DFT results

PBEsol predicts that carbon incorporated on the boron sublattice (5-fold site) in orthorhombic CsB3H8 in Cmcm, No. 63 (1 in 18) has a net spin moment of the cell of 1 μB and a largest spin moment on one atom of 0.088 μB.
BLYP predicts that antimony incorporated on the germanium sublattice in tetragonal BeHgGeSe4 in I-4, No. 82 (1 in 5) (remark: doubtful: the moment doesn't fit the electron count, so bands are partly filled on this k-mesh) has a net spin moment of the cell of 0.633 μB and a largest spin moment on one atom of 0.078 μB.
r2SCAN gives palladium incorporated on the vanadium sublattice in zircon ScVO4 (1 in 8) a net spin moment of the cell of 1 μB and a largest spin moment on one atom of 0.307 μB.
PBEsol gives P substituting for S in Hg3SSeTe in Imm2 (1 in 5) (remark: doubtful) a net spin moment of the cell of 0.406 μB and a largest spin moment on one atom of 0.059 μB.